Computed values

| Formula | Symmetry | System | Functional | Remark | Result |
|---|---|---|---|---|---|
| a 4-atom Ni cluster on bare AlN(10-10) | - | lowest form found, unreacted with the surface | rev-vdW-DF2 | the same calculation in r2SCAN+rVV10 missed its lab check | binding energy per atom against isolated adatoms (positive if bound) 0.85 eV; energy to detach one atom as an isolated adatom 0.97 eV; energy per atom relative to the bulk metal 1.17 eV; energy to split into adsorbed clusters of 2 and 2 atoms 0.82 eV |
| polar orthorhombic (Pca21) Hf0.5Zr0.5O2 with Ti on 12.5% of the cation sites | - | stress-free, one quasi-random Hf14Zr14Ti4O64 cell | PBEsol | not checked against measurements | mean optical permittivity 5.61 |
| the reaction Rh(CH3)F5* + H* → RhF5* + CH4* on Rh(111) | - | - | RPBE//rev-vdW-DF2 | the saddle is only one stage's, and another may be higher; a much lower path may exist; DFT didn't follow the whole path | activation barrier from the separately adsorbed reactants 1.53 eV |
| gaseous CI2 | - | - | PBE0-D3(BJ) | - | C-I distance (centre to ligand) 2.073 Å; intrinsic atomic orbital charge on the central C -0.48 e; Bader charge on the central C -0.35 e |
| amorphous HfO2 with 6.7 OH per nm², carrying the product of O-H* + Ru(EtCp)2 → O-Ru(EtCp)* + EtCpH | - | H2 adsorbed, 1.19 nm² cell | r²SCAN+rVV10 | one patch of a glass that a learned potential made; the adsorbed molecule has a nearly broken bond; the reference surface relaxed to a lower form | change in the cell's dipole moment on adsorption (positive if its positive end points outward) 0.19 e Å; zero-point correction to the adsorption energy 0.15 eV; harmonic entropy of adsorption (250 °C, 1 bar) -125 J/(mol K) |
| diffusion of the Si self-interstitial along the coincidence interface of C54 TiSi2(001) with Ru(0001) | - | matched at 1:3 surface cells, rotated by 29.9°, Ru strained by 2% and 1.4%, with a the shortest axis and c the longest | r2SCAN | this method missed its lab check; an idealized interface | segregation energy from the same defect in bulk TiSi2 (negative if bound) -0.37 eV |
| amorphous In-Ga mixed oxide with a molar In-to-Ga ratio of 3:1 | - | O atom (bonded to 2 In and 2 Ga at 1.86 to 2.20 Å), quenched sample no. 3, free of defects | HSE06 on r²SCAN geometries | such values missed their lab check; a learned potential made the glass | quadrupole coupling C_Q of ¹⁷O 1.99 MHz |
| surface reaction SiH₃Cl_ads → SiH₃_ads + Cl_ads on CoSi₂(110), Co/Si termination | - | - | rev-vdW-DF2 | it probably has a faster way to split | Si-Cl distance in the transition state (breaking bond) 2.19 Å; magnitude of the transition state's imaginary frequency (rigid slab) 144 cm-1; net Bader charge on the adsorbate in the transition state -0.12 e; zero-point correction to the forward barrier -0.04 eV |
| porous OSG (SiCOH) with CH3/Si = 2/3 (Si₂₇C₁₈O₄₅H₅₄ cell) | - | reaction Si-O + NH3 → Si-NH2 + H-O of one molecule with one Si-O bond, a single typical 1.62 Å bond between the attacked Si (bound to 3 O, 1 C) and the leaving O (bound to 2 Si, bond angle 152°) | r²SCAN on r²SCAN+rVV10 geometries | not checked against measurements; the glass is a bond-switching model | energy of the molecule beside the bond before it reacts (relative to the free gas and the empty glass) -0.22 eV |
| gas-phase reaction SbH2Cl → SbH2 + Cl | - | - | a collision-limit estimate on CCSD(T)//PBE0-D3(BJ) | not checked against measurements | log10 of an upper bound on the high-pressure rate constant in s⁻¹ (200 °C) -17.7; log10 of an upper bound on the high-pressure rate constant in s⁻¹ (300 °C) -11.8; log10 of an upper bound on the high-pressure rate constant in s⁻¹ (400 °C) -7.7 |
| hexagonal ScRh₆P₄ | No. 174 | r2SCAN-relaxed structure | HSE06 + Boltzmann transport with a constant mean free path | the same calculation in r2SCAN missed its lab check; so anisotropic that a polycrystal's value can lie far from the mean | ordinary weak-field Hall coefficient at 295 K (negative if electron-like) (field along a) 1.55 ×10⁻¹⁰ m³/C; ordinary weak-field Hall coefficient at 295 K (negative if electron-like) (field along c) -5.20 ×10⁻¹⁰ m³/C; ordinary weak-field Hall coefficient at 295 K (negative if electron-like) (averaged over directions) -0.700 ×10⁻¹⁰ m³/C |
| Mg-doped monoclinic ZrO₂ (P21/c) with Mg on 3.12% of cation sites and charge-compensating vacancies on 1.56% of O sites | - | in-plane lattice fixed to the polar phase's (111) plane at +1% biaxial strain, most stable orientation of this phase, one Zr₃₁MgO₆₃ special quasirandom structure | r²SCAN+rVV10 | the monoclinic phase is strongly distorted | effective coordination number of Mg 4.8; mean bond length of Mg 2.034 Å; effective coordination number of Zr 6.6; mean bond length of Zr 2.134 Å; effective coordination number of O 3.3; mean bond length of O 2.128 Å |
| low-density amorphous InGaZnO₄ (4.75 g/cm³) | - | Ga atom (bonded to 4 O; 3.46 Å from the defect) at interstitial H (charge -1; as a hydroxyl; nearest metals Zn at 2.3 Å, Ga at 2.3 Å, In at 2.6 Å, In at 2.8 Å and In at 2.8 Å) | r2SCAN | such values missed their lab check; a learned potential made the glass; it may ionize in a larger cell; metals trap two of the electrons, and in HSE06 such forms are almost never as stable as charge +1; includes a lasting rearrangement of the glass | quadrupole coupling C_Q of ⁷¹Ga 25.7 MHz; field-gradient asymmetry η 0.31 |
| amorphous form of In₂O₃ | - | O atom (bonded to 4 In; 3.50 Å from the defect) at an O vacancy holding one H (charge -1; as H on metal; the missing O was bonded to 3 In; nearest metals In at 1.8 Å, In at 1.9 Å, In at 2.2 Å, In at 3.5 Å and In at 3.5 Å) | HSE06 on r²SCAN geometries | such values missed their lab check; a learned potential made the glass; it may ionize in a larger cell; metals trap two of the electrons, and in HSE06 such forms are almost never as stable as charge +1 | quadrupole coupling C_Q of ¹⁷O -2.02 MHz |
| a-SiO₂ with a surface OH coverage of 4.1 per nm² | - | reaction Mo(C6H6)2 → Mo(C6H6)* + C6H6, 1.45 nm² periodic slab, gas held at 10 Pa | transition-state theory on r²SCAN+rVV10 | this method missed its lab check on sticking probabilities; a lower path may exist; a structure isn't fully relaxed; one patch of a glass that a learned potential made; the adsorbed product is no minimum; the products lie above the transition state; the slab has a lower form; with estimated vibrations | log10 of the net rate per site in s⁻¹, ignoring competing reactions (150 °C) -23.1; log10 of the net rate per site in s⁻¹, ignoring competing reactions (250 °C) -18.1; log10 of the net rate per site in s⁻¹, ignoring competing reactions (350 °C) -14.7; log10 of the net rate per site in s⁻¹, ignoring competing reactions (450 °C) -12.3 |
| gaseous CrF4 | - | - | ωB97M(2)//PBE0-D3(BJ) | - | energy of the broken-symmetry singlet relative to the triplet 56.1 kJ/mol |